DFT results

Task: estimate the PBEsol result for HfMoW2Si4 [Pmmm].
Answer: average volume per atom 15 Å3/atom

Task: estimate the PBEsol result for W₃AgO₈ [C2/m].
Answer: mean distance between the W site and its first-shell neighbors 1.876 Å